Simulation summary

We ran r²SCAN+rVV10 on a free-standing (001) film of 6 cation layers cut from tetragonal (P42/nmc) Hf0.5Zr0.5O2 (indexed on a 3.6 × 3.6 × 5.2 Å cell, Hf and Zr in alternate planes, at +1.5% biaxial strain, bare, held to its symmetry) (remark: not checked against measurements) and found that its in-plane stress along the 5.14 Å cell edge in the bulk crystal at the same strain (tensile positive) is 8.76 GPa, its transverse in-plane stress in an equally strained bulk crystal (⊥ to the cell's 5.14 Å side, tension taken as positive) is 8.74 GPa and its unsigned in-plane shear stress of the strain-matched bulk in the direction of the 5.14 Å cell edge is 0.03 GPa.